formula & symmetry & functional & result & experimental value \\
\hline
Co2VScSb2 & Pmn21 & r²SCAN & energy separation between the two highest valence bands 0.08 eV & - \\
Au2NiMgO6 & C2/c & r2SCAN+U & shear modulus 58.3 GPa; tensile modulus 151 GPa; Poisson's ratio σ 0.30; ρ 8.16 g/cc; bulk modulus 118 GPa; A^U 0.79 & - \\
Al5Mg7Ca & Imm2 & r²SCAN & shear modulus 30.0 GPa; tensile modulus 75.4 GPa; Poisson's ratio σ 0.26; ρ 2.11 g/cc; bulk modulus 51.5 GPa; A^U 0.09 & - \\
PdK2RbF5 & P4/mbm & HSE06 & theoretical direct band gap 4.70 eV; theoretical band gap with SOC 4.62 eV; theoretical E_g^dir (with SOC) 4.62 eV & - \\
CuBaP & Cmcm & r2SCAN+rVV10 & distance between the nearest copper and phosphorus atoms 2.21 Å; distance between the nearest barium and phosphorus atoms 3.20 Å & - \\
In5Rh & I4/mcm & r²SCAN & intensity reflection coefficient at 450 nm 61 %; intensity reflection coefficient at 550 nm 65 %; intensity reflection coefficient at 633 nm 65 %; intensity reflection coefficient at 650 nm 64 % & - \\
Li2PtF6 & P42/mnm & r²SCAN & ∂E_g/∂p 14.9 meV/GPa; theoretical band gap volume deformation potential -0.85 eV; theoretical hydrostatic deformation potential of the lowest direct gap (dE/d ln V) -1.14 eV; bulk modulus 57.0 GPa & - \\
AuZr3N & Pm-3m & r²SCAN & bulk modulus K 170 GPa & - \\
TlIrO3 & R-3 & HSE06 & theoretical direct band gap 0.75 eV & - \\
BeSe & P63/mmc & HSE06 & theoretical band gap E_g 1.07 eV & BeSe (adamantine, F-43m): band gap = 4.3 eV (300 K) \\
Pt3Ni4Co2 & C2/m & r²SCAN & number of electrons in occupied 3d states per Co atom 7.7; occupied Co 3d band centre relative to E_F -2.90 eV; number of electrons in occupied 3d states per Ni atom 8.8; occupied Ni 3d band centre relative to E_F -2.14 eV; number of electrons in occupied 5d states per Pt atom 9.0; occupied Pt 5d band centre relative to E_F -3.97 eV & - \\
InRbO2 & R-3m & HSE06 & theoretical direct band gap 3.80 eV; theoretical band gap with SOC 3.62 eV & - \\
TmAlS3 & Ama2 & r2SCAN+rVV10 & heat of formation -1.80 eV atom⁻¹ & - \\
Ga4Ir2RhCa & R-3m & r²SCAN & EFG V_zz (Ca) -0.44 ×10²¹ V/m²; EFG asymmetry parameter η at the Ca site 0.00; Ca quadrupolar coupling constant C_Q (absolute value) 0.433 MHz; highest zero-field quadrupole resonance frequency of the Ca nuclei 0.093 MHz & - \\
kesterite SnZnCu2Se4 & - & r²SCAN & bulk modulus K 64 GPa & - \\
In2Ca3 & C2/c & r²SCAN & unscreened plasma energy of the conduction electrons 2.72 eV; minimum unscreened ħω_p over polarizations 2.44 eV; ħω of the lowest plasmon 10.66 eV; plasmonic figure of merit −ε′/ε″ at 633 nm 0.64; percentage of solar radiation absorbed by an opaque slab 39 %; luminous transmittance T_lum for a 10 nm thin film 38 % & - \\
YLi3Te3 & R-3 & r2SCAN+rVV10 & heat of formation -1.35 eV atom⁻¹ & - \\
IrO2 & Pa-3 & r²SCAN & Ir 5d projected DOS at the Fermi level (states/eV per Ir atom) 0.80; O 2p projected DOS at the Fermi level (states/eV per O atom) 0.30 & - \\
ZrSm3Li3Se8 & R-3m & r2SCAN+rVV10 & m_e* 0.57 m_e & - \\
Nb3SBr7 & P3m1 & GW (G₀W₀@r2SCAN) & theoretical direct band gap 1.64 eV; spectral weight of the quasiparticle peak at the VBM 0.73; QP weight at the CBM 0.72; theoretical band gap with SOC 1.64 eV; theoretical E_g^dir (with SOC) 1.64 eV & - \\
Pt5Ru & P4/mmm & r²SCAN & EFG V_zz (Ru) -1.58 ×10²¹ V/m²; EFG asymmetry parameter η at the Ru site 0.00; Ru quadrupolar coupling constant C_Q (absolute value) 17.5 MHz; highest zero-field quadrupole resonance frequency of the Ru nuclei 5.26 MHz & - \\
BiCdK2H & P21/m & HSE06 & theoretical direct band gap 1.17 eV; theoretical band gap with SOC 0.79 eV; theoretical E_g^dir (with SOC) 0.84 eV & - \\
AuPt2Y5 & I4/mcm & r²SCAN & avg. Bader vol. (Y) 18.0 Å^3; avg. Bader vol. (Pt) 33.1 Å^3; avg. Bader vol. (Au) 40.9 Å^3 & - \\
C13H8AgF3N2O3S2 & P-1 & r2SCAN+rVV10 & DOS effective mass m_d* of the conduction band 10 m_e; effective density of states in the conduction band at room temperature 8.1e+20 cm^-3; energy offset of the second conduction band from the first 0.18 eV; hole effective mass 40 m_e; m*_DOS,h 11 m_e; effective density of states in the valence band at room temperature 8.8e+20 cm^-3 & - \\